Calculated properties

Within rev-vdW-DF2//r2SCAN+rVV10, the reaction [C4H9O3P]H* + MoO2Cl2 → [C4H9O3P]MoOCl2(OH)* at a full inhibitor layer of butylphosphonic acid (bound by BuPO3H2 → PC4H10O3* + ½ H2; 5.4 per nm²), less one molecule per cell, on bare W(110) (1.48 nm² cell) (remark: not checked against measurements; its electronic state is in doubt; the reference layer relaxed to a lower form; the top may be a constrained point on the way into the layer) is found to have a transition-state energy (relative to the separated reactants) of -0.65 eV.

Within optB88-vdW//r2SCAN+rVV10, the reaction Ru(dmbd)(CO)3 → Ru(dmbd)(CO)2* + CO* (Ru(dmbd)(CO)3 = tricarbonyl(2,3-dimethylbutadiene)ruthenium) at a full inhibitor layer of butanal (bound by butanal → C4H7O* + ½ H2; 3.8 per nm²), less one molecule per cell, on clean Ru(0001) surface (1.57 nm² supercell) (remark: not checked against measurements; a higher saddle may lie on the way; an unconfirmed saddle; the inhibitors move aside, over an unknown barrier) is found to have a transition-state energy (relative to the separated reactants) of -2.37 eV.

The reaction Si-CH3 + H2 → Si-H + CH4 of one molecule with one Si-CH3 bond in methyl-terminated OSG (SiCOH) with Me/Si ≈ 0.33 (Si₃₀C₁₀O₅₅H₃₀ cell) (a single typical 1.83 Å bond between the attacked Si (bound to 3 O, 1 C) and the leaving C (bound to 3 H, 1 Si, angles to the bond 110°, 111°, 112°)) was studied in rev-vdW-DF2 on r2SCAN+rVV10 geometries (remark: barely checked against measurements; the glass is a bond-switching model; other bonds change too; probably about 0.2 eV too low, to judge by coupled cluster on molecules), where its transition-state energy (relative to the free gas and the empty glass) equals 2.92 eV and its activation barrier (from the molecule's lowest state beside the bond) equals 2.90 eV.

The reaction [C6H5N]H* + Hf(NMe2)4 → [C6H5N]Hf(NMe2)3* + HNMe2 (Hf(NMe2)4 = tetrakis(dimethylamido)hafnium) at a full inhibitor layer of aniline (bound by aniline → C6H6N* + ½ H2; 2.0 per nm²) on clean Co(0001) surface (1.47 nm² supercell) was studied in optB88-vdW//r2SCAN+rVV10 (remark: not checked against measurements; an unconfirmed saddle), where its transition-state energy (relative to the separated reactants) equals -0.43 eV and its activation barrier (from the adsorbed state) equals 0.86 eV.

Within rev-vdW-DF2//r2SCAN+rVV10, the reaction Si-H* + Hf(NMe2)4 → Si-Hf(NMe2)3* + HNMe2 (Hf(NMe2)4 = tetrakis(dimethylamido)hafnium) at a full inhibitor layer of butylphosphonic acid (bound by BuPO3H2 + H* → PC4H10O3* + H2; 5.1 per nm²), less one molecule per cell, on dimerized Si(100)-(2×1) surface saturated with one H atom per dimer atom (1.18 nm² supercell) (remark: not checked against measurements; a structure isn't fully relaxed; a surface atom is drawn up, over an unknown barrier; from a constrained structure, not a true saddle; its electronic state is in doubt; other bonds change too) is found to have a transition-state energy (relative to the separated reactants) of 6.21 eV and an activation barrier (from the adsorbed state) of 6.82 eV.

The reaction MoCl5 → MoCl4* + Cl* at a full inhibitor layer of aniline (bound by aniline + OH* → C6H6N* + H2O; 2.7 per nm²) on amorphous TiO₂ film surface with an areal OH density of 4.1/nm² (1.46 nm² supercell) was studied in rev-vdW-DF2//r2SCAN+rVV10 (remark: not checked against measurements; one patch of a glass that a learned potential made), where its transition-state energy (relative to the separated reactants) equals -0.79 eV and its shift of the transition-state energy by the inhibitor (inhibited less uninhibited surface, each at its best site) equals 0.32 eV.

The etch step (*Ge)(*Si)SiCl2 + Cl(g) → (*Si)SiCl3 + *Ge• (Cl• breaking the Si-Ge back bond, from the Si side; once the site has reacted with 1 Cl2) on Si₀.₅Ge₀.₅(100)(2×1) with one Cl per dimer atom (1.22 nm² surface cell) was studied in r2SCAN+rVV10 (remark: this method missed its lab check on barriers; includes the strain of a crowded layer; its electronic state is in doubt; one random arrangement of the alloy; semilocal DFT tends to lower or remove radicals' barriers; the saddle covers only a later part of the step; without the halogen atom's spin-orbit coupling), where its transition-state energy (relative to the separated reactants) equals -1.57 eV.

The reaction [C6H5S]* + HfCp(NMe2)3 → NMe2* + [C6H5S]Hf(C5H5)(NMe2)2 (HfCp(NMe2)3 = (cyclopentadienyl)tris(dimethylamido)hafnium) at a full inhibitor layer of benzenethiol (bound by PhSH + OH* → C6H5S* + H2O; 4.2 per nm²) on amorphous HfO₂ film surface with an areal OH density of 6.7/nm² (1.19 nm² supercell) was studied in ωB97M-V//r2SCAN+rVV10 (remark: not checked against measurements; a higher saddle may lie on the way; from a constrained structure, not a true saddle; one patch of a glass that a learned potential made), where its transition-state energy (relative to the separated reactants) equals 2.10 eV and its activation barrier (from the adsorbed state) equals 3.05 eV.

Within HSE06-D3(BJ)//r2SCAN+rVV10, the reaction Ru(tmm)(CO)3 → Ru(tmm)(CO)2* + CO (Ru(tmm)(CO)3 = tricarbonyl(trimethylenemethane)ruthenium) at a full inhibitor layer of (3-aminopropyl)triethoxysilane (bound by APTES + H* → SiC7H18NO2* + C2H6O; 1.4 per nm²) on amorphous SiO₂ film surface with an areal OH density of 4.1/nm² (1.45 nm² supercell) (remark: not checked against measurements; from a constrained structure, not a true saddle; one patch of a glass that a learned potential made; the slab has a lower form) is found to have a transition-state energy (relative to the separated reactants) of 1.66 eV, an activation barrier (from the adsorbed state) of 2.30 eV and a shift of the transition-state energy by the inhibitor (inhibited less uninhibited surface, each at its best site) of 0.72 eV.

The reaction Ru(tmm)(CO)3 → Ru(CO)3* + tmm* (Ru(tmm)(CO)3 = tricarbonyl(trimethylenemethane)ruthenium) at a full inhibitor layer of butanethiol (bound by BuSH → C4H9S* + ½ H2; 6.1 per nm²) on bare Cu(111) (1.48 nm² cell) was studied in r2SCAN+rVV10 (remark: not checked against measurements; a surface atom is drawn up, over an unknown barrier; from a constrained structure, not a true saddle; its electronic state is in doubt), where its transition-state energy (relative to the separated reactants) equals 4.68 eV, its activation barrier (from the adsorbed state) equals 4.99 eV and its shift of the transition-state energy by the inhibitor (inhibited less uninhibited surface, each at its best site) equals 5.22 eV.

Within ωB97M-V//r2SCAN+rVV10, the reaction O-H* + MoO2Cl2 → O-MoO2Cl* + HCl at a full inhibitor layer of hexafluoroacetylacetone (enol) (bound by Hhfac + OH* → C5HO2F6* + H2O; 2.7 per nm²) on amorphous Al₂O₃ film surface with an areal OH density of 7.2/nm² (1.11 nm² supercell) (remark: not checked against measurements; one patch of a glass that a learned potential made; the slab has a lower form) is found to have a transition-state energy (relative to the separated reactants) of 0.67 eV, an activation barrier (from the adsorbed state) of 1.14 eV, a reaction energy (from the separated reactants to the adsorbed products) of 0.05 eV and a reaction energy (from the separated reactants to the separated products) of 0.16 eV.

Within rev-vdW-DF2 on r2SCAN+rVV10 geometries, the reaction Si-N + NH3 → Si-NH2 + H-N of one molecule with one Si-N bond in amorphous Si₄₀O₄₀N₁₈C₁₀H₁₄ cell representing SiOCN with 11 at.% H (local environment of one typical 1.73 Å bond: 2 O, 1 N and 1 C around the attacked Si, 3 Si around the departing N, with angles of 116° and 118° to the bond at the latter) (remark: barely checked against measurements; the glass is a bond-switching model; probably about 0.2 eV too low, to judge by coupled cluster on molecules; the attacked bond doesn't fully break; a higher saddle may lie on the way) is found to have a transition-state energy (relative to the free gas and the empty glass) of 2.18 eV and an activation barrier (from the molecule's lowest state beside the bond) of 2.82 eV.